Al₃Cu [#221] by PBEsol -> density of states N(E) averaged over approximately E_F ± 0.2 eV 0.350 states/eV per atom, isotropic shear modulus μ (Hill approximation) 39.45 GPa, Hill-averaged Young's modulus 104.6 GPa, energy per atom referenced to the C2/m structure 12.72 meV per atom, polycrystalline Poisson's ratio ν (Hill average) 0.326, speed of sound (longitudinal, polycrystalline) 6.133 km s⁻¹
YLuO3 [P3m1] by AM05 -> conduction-band effective mass 0.79 mₑ
KSrFe4As4 [C2/m] by PBE (remark: doubtful: it includes the strain energy of another functional's geometry) -> E_f -0.39 eV per atom
SrBa₂O₃ [#164], external pressure of 2 GPa by PBE -> calculated energy band gap 2.37 eV
VScAs₂Br₂ [#6], under uniaxial strain of +0.5% in the [010] direction by GW (G₀W₀@PBE) -> calculated energy band gap 1.00 eV
HgMgS₂ [#160], (0001)-plane biaxial strain: -1.5% by PET-MAD-S 1.6 (machine-learned potential) -> E_strain 3.442 meV per atom, average in-plane stress (tensile positive) -1.484 GPa
ZnPt₃O₆ [#65] by LDA -> calculated energy band gap 0.30 eV
TiSiO4 [F-43m], on the lattice of ZrSiO4 by PBEsol -> static k value 5.9; vs measured: Ti0.5Si0.5O2 (alloy): static permittivity = 23 (sol-gel film calcined at 600 C, 0.5 kHz to 13 MHz, approximate)